Computed values

Calculations on Si on Hf's site next to interstitial F in monoclinic HfO2 in P21/c (in its lowest form at each charge) with r²SCAN (remark: not checked against measurements) yield a lowest principal elastic dipole moment at charge -1 and EF = Ev (positive sign: defect expands the lattice) of 14.2 eV, a second-largest principal value of the elastic dipole tensor Pij at q = -1 with the Fermi level at the valence band edge (positive sign for expansion) of 21.0 eV and a most positive principal value of the elastic dipole tensor for charge state -1, Fermi level pinned at the VBM (positive for an expansive defect) of 21.9 eV.

Calculations on a native carbon interstitial (C_i) in zinc-blende SiC (most stable geometry for each charge state) with r²SCAN (remark: the spin is unsure; not checked against measurements) yield a lowest eigenvalue of the elastic dipole tensor in charge state 0 (positive for lattice expansion) of 13.9 eV, an intermediate eigenvalue of the elastic dipole tensor in charge state 0 (positive for lattice expansion) of 13.9 eV and a largest eigenvalue of the defect force-dipole tensor at charge 0 (positive when the defect expands the lattice) of 28.3 eV.

Calculations on C on Ge's site next to interstitial O in diamond-cubic Ge in Fd-3m (in its lowest form at each charge) with DD-r2SCAN yield a lowest eigenvalue of the elastic dipole tensor in charge state 0 (positive for lattice expansion) of -10.4 eV, an intermediate eigenvalue of the elastic dipole tensor in charge state 0 (positive for lattice expansion) of -9.8 eV and a largest eigenvalue of the defect force-dipole tensor at charge 0 (positive when the defect expands the lattice) of 0.9 eV.

Calculations on a nitrogen interstitial (N_i) in cubic In2O3 (most stable geometry for each charge state) with HSE (remark: not checked against measurements) yield a lowest principal elastic dipole moment at charge +3 and EF = Ev (positive sign: defect expands the lattice) of 16.3 eV, a second-largest principal value of the elastic dipole tensor Pij at q = +3 with the Fermi level at the valence band edge (positive sign for expansion) of 19.3 eV and a most positive principal value of the elastic dipole tensor for charge state +3, Fermi level pinned at the VBM (positive for an expansive defect) of 21.4 eV.

Calculations on C on O's site next to a vacancy of O in β-Ga2O3 in C2/m (in its lowest form at each charge) with r²SCAN (remark: not checked against measurements) yield a lowest eigenvalue of the elastic dipole tensor in charge state 0 (positive for lattice expansion) of 9.8 eV, an intermediate eigenvalue of the elastic dipole tensor in charge state 0 (positive for lattice expansion) of 9.8 eV and a largest eigenvalue of the defect force-dipole tensor at charge 0 (positive when the defect expands the lattice) of 13.2 eV.

With DD-r2SCAN, we obtain for interstitial Cu in α-quartz SiO2 in P3221 (in its lowest form at each charge) (remark: a doubtful state; not checked against measurements) a lowest principal elastic dipole moment at charge -1 and EF = Ev (positive sign: defect expands the lattice) of -0.8 eV, a second-largest principal value of the elastic dipole tensor Pij at q = -1 with the Fermi level at the valence band edge (positive sign for expansion) of 11.7 eV and a most positive principal value of the elastic dipole tensor for charge state -1, Fermi level pinned at the VBM (positive for an expansive defect) of 13.1 eV.

Calculations on the vacancy-hydrogen pair (V_Al–H_i) in α-Al2O3 (most stable geometry for each charge state) with HSE (remark: the supercell may bias an open shell's anisotropy; not checked against measurements) yield a lowest principal elastic dipole moment at charge -1 and EF = Ev (positive sign: defect expands the lattice) of 3.5 eV, a second-largest principal value of the elastic dipole tensor Pij at q = -1 with the Fermi level at the valence band edge (positive sign for expansion) of 6.5 eV and a most positive principal value of the elastic dipole tensor for charge state -1, Fermi level pinned at the VBM (positive for an expansive defect) of 8.7 eV.

With HSE, we obtain for the boron-phosphorus pair (B_Si–P_Si) in β-Si3N4 (most stable geometry for each charge state) (remark: not checked against measurements) a lowest eigenvalue of the elastic dipole tensor in charge state 0 (positive for lattice expansion) of -17.7 eV, an intermediate eigenvalue of the elastic dipole tensor in charge state 0 (positive for lattice expansion) of -16.7 eV and a largest eigenvalue of the defect force-dipole tensor at charge 0 (positive when the defect expands the lattice) of -15.5 eV.

With HSE, we obtain for magnesium substituting for aluminum (Mg_Al) in rhombohedral perovskite LaAlO3 (most stable geometry for each charge state) (remark: rough, as the host's stress is far from linear; the supercell may bias an open shell's anisotropy; not checked against measurements) a lowest principal elastic dipole moment at charge +1 and EF = Ev (positive sign: defect expands the lattice) of 3.4 eV, a second-largest principal value of the elastic dipole tensor Pij at q = +1 with the Fermi level at the valence band edge (positive sign for expansion) of 11.3 eV and a most positive principal value of the elastic dipole tensor for charge state +1, Fermi level pinned at the VBM (positive for an expansive defect) of 17.6 eV.

With r²SCAN, we obtain for a manganese interstitial (Mn_i) in rutile SnO2 in P42/mnm (at the lowest point of the migration energy curve) (remark: the supercell may bias an open shell's anisotropy; not checked against measurements) a lowest principal elastic dipole moment at charge +3 and EF = Ev (positive sign: defect expands the lattice) of 8.1 eV, a second-largest principal value of the elastic dipole tensor Pij at q = +3 with the Fermi level at the valence band edge (positive sign for expansion) of 10.8 eV and a most positive principal value of the elastic dipole tensor for charge state +3, Fermi level pinned at the VBM (positive for an expansive defect) of 17.8 eV.

With GGA-PBEsol, we obtain for the silver–vacancy pair (Ag_Co–V_Co) in hcp Co in P63/mmc (at the lowest point of the migration energy curve) (remark: a rival form or path lies close; the same calculation in RPBE missed its lab check) a lowest eigenvalue of the elastic dipole tensor (positive for lattice expansion) of 1.7 eV, an intermediate principal elastic dipole component (sign convention: positive = expansive) of 4.1 eV and a maximum eigenvalue of the elastic dipole tensor Pij (positive = expansive) of 6.9 eV.

With HSE, we obtain for a nitrogen interstitial (N_i) in monoclinic ZrO2 in P21/c (most stable geometry for each charge state) (remark: the supercell may bias an open shell's anisotropy; not checked against measurements) a lowest principal elastic dipole moment at charge +2 and EF = Ev (positive sign: defect expands the lattice) of 4.0 eV, a second-largest principal value of the elastic dipole tensor Pij at q = +2 with the Fermi level at the valence band edge (positive sign for expansion) of 8.1 eV and a most positive principal value of the elastic dipole tensor for charge state +2, Fermi level pinned at the VBM (positive for an expansive defect) of 11.4 eV.